Computed values

Q: What does r2SCAN+rVV10 shifted to the HSE06 gap give for KS3 [P2_1/c]?
A: The long-wavelength index of refraction is 2.14, the high-frequency relative permittivity is 4.59, the refractive index at a wavelength of 589 nm is 2.32, the long-wavelength birefringence is 0.224, the birefringence value (Δn) at λ = 589 nm is 0.341 and the V_d is 5.8.

Q: What does r2SCAN shifted to the HSE06 gap give for UPa3Rb4O12 [Im-3m]?
A: The long-wavelength index of refraction is 1.93, the high-frequency relative permittivity is 3.71, the refractive index at a wavelength of 589 nm is 1.96, the V_d is 41, the direct absorption onset at α = 1 μm⁻¹ is 6.00 eV and the calculated absorption onset energy minus bandgap is 1.98 eV.

Q: What does r2SCAN shifted to the HSE06 gap give for Cu2O5As [Pc]?
A: The long-wavelength index of refraction is 2.86, the high-frequency relative permittivity is 8.19, the refractive index at a wavelength of 589 nm is 2.82, the long-wavelength birefringence is 0.476, the birefringence value (Δn) at λ = 589 nm is 0.744 and the direct absorption onset at α = 1 μm⁻¹ is 1.36 eV.

Task: estimate the r2SCAN+U shifted to the HSE06 gap result for Pb2Mn(BO3)2 [C2/m].
Answer: long-wavelength index of refraction 2.13, high-frequency relative permittivity 4.54, refractive index at a wavelength of 589 nm 2.20, long-wavelength birefringence 0.151, birefringence value (Δn) at λ = 589 nm 0.174 and V_d 23